Calculated properties

- BiTeO3I (P21/c), neutral Te-on-I antisite, 24-atom cell: evGW@r2SCAN (remark: doubtful) calculated widest gap near the Fermi level 2.033 eV
- FeSeO3F (P21/c), neutral Se-on-Fe antisite, 48-atom cell: HSE06 (remark: not the ground state) calculated widest gap near the Fermi level 2.120 eV, calculated gap between filled and empty levels 0.295 eV, net spin moment of the cell 34 μB, largest spin moment on one atom 4.200 μB